Q: What does MACE-MPA-0 (machine-learned potential) give for C2N3Ti5 (space group R-3m) (remark: without LO-TO splitting)?
A: The ω_max(Γ) is 646 1/cm.